First-principles data

Within HSE06-D3(BJ)//r2SCAN+rVV10, the etch step *ZnF + HF(g) → *ZnF-F + H (on 1 O), where F is shared with Zn (HF splitting its H-F bond; once the site has reacted with 1 HF) on bare wurtzite ZnO(10-10) (1.34 nm² cell) is found to have a calculated thin-slab energy gap before the reaction step, taking surface states into account of 2.53 eV, a pre-reaction highest occupied energy level of the slab with respect to vacuum of -6.99 eV, a vacuum-referenced lowest unoccupied eigenvalue of the slab prior to the step of -4.46 eV, a calculated transition-state bandgap of the thin slab with surface states of 2.55 eV and a calculated band gap of the thin slab with adsorbed products, including surface states of 2.54 eV.
The reaction O-H* + Hf(NMe2)4 → O-Hf(NMe2)3* + HNMe2 (first ligand exchange) on hydroxylated monoclinic HfO2(-111), with 2.3 terminal OH, 2.3 bridging OH and 2.3 H2O per nm² (1.31 nm² cell) was studied in HSE06-D3(BJ)//r2SCAN+rVV10, where its calculated E_LUMO − E_HOMO of the thin slab before the step (surface states counted) equals 5.84 eV, its vacuum-aligned highest occupied eigenvalue of the initial slab equals -7.30 eV, its lowest unoccupied eigenvalue of the slab prior to the step (E_vac = 0) equals -1.46 eV, its calculated transition-state bandgap of the thin slab with surface states included equals 4.32 eV, its calculated thin-slab band gap including surface states after the reaction and removal of any gaseous product equals 4.39 eV and its slab HOMO energy vs. vacuum after reaction (any gas-phase product removed) equals -5.49 eV.
Within r2SCAN+rVV10, the etch step (*O)3SiF + HBr(g) → (*O)2SiBrF + *OH (HBr breaking the Si-O back bond) on noncrystalline SiO2 surface with 4.1 OH per 100 Å² (fourfold-coordinated Si, initially 1.58 Å from F and 1.60/1.61/1.63 Å from its O neighbors, 1.63 Å bond dissociates, 1.45 nm² simulation cell) (remark: one patch of a glass that a learned potential made; one site of one small amorphous model; the reference surface relaxed to a lower form; the surface is metastable, as it has a lower form) is found to have a calculated thin-slab energy gap before the reaction step, taking surface states into account of 6.22 eV, a calculated transition-state bandgap of the thin slab with surface states of 5.50 eV and a calculated band gap of the thin slab with adsorbed products, including surface states of 6.37 eV.
The reaction Ge2H5* + H* → GeH2* + GeH4(g) (elimination from an adsorbed fragment; the group's GeH3 leaves with the other site's H, and its Ge atom bonds to that site) at the two atoms of one dimer (Si-Ge2H5 and Si-H) on (2×1)-reconstructed Si(001) slab with the remaining surface sites capped by H atoms (computational cell spanning 2.36 nm^2) was studied in HSE06-D3(BJ)//r2SCAN+rVV10 (remark: its k-points omit Γ, so the gap may be too wide), where its calculated E_LUMO − E_HOMO of the thin slab before the step (surface states counted) equals 2.40 eV, its vacuum-aligned highest occupied eigenvalue of the initial slab equals -5.61 eV and its lowest unoccupied eigenvalue of the slab prior to the step (E_vac = 0) equals -3.21 eV.